| Crystal | Space group | Functional | Result |
|---|---|---|---|
| hexagonal Au1 Cu1 Ge1 | P6$_{3}$/mmc, No. 194 | r2SCAN | formation energy per atom 0.18 eV atom⁻¹ |
| Fe3V2O8 | Cmc21 | HSE06 | net magnetization 0.00 Bohr magnetons per atom |
| orthorhombic Fe1 Ge3 Pd2 | Pnma, No. 62 | PBEsol | shear modulus μ 56 GPa; tensile modulus 150 GPa |
| orthorhombic Fe2 Ir1 Ni2 | Pmma, No. 51 | r2SCAN | net magnetization 1.74 Bohr magnetons per atom |